| formula | space group | theory | result |
|---|---|---|---|
| Na2Cu2ZrS4 | C2/m | SevenNet-0+D3(BJ) (machine-learned potential) | volume 17 Å³/atom |
| CsHgBrICl | P21/m, no. 11 | r2SCAN | density 4.454 g/cm³; mean distance to the nearest neighbour 2.766 Å; lattice constant a 7.944 Å; lattice constant b 6.658 Å; lattice constant c 8.760 Å; β of the conventional cell 112.1 ° |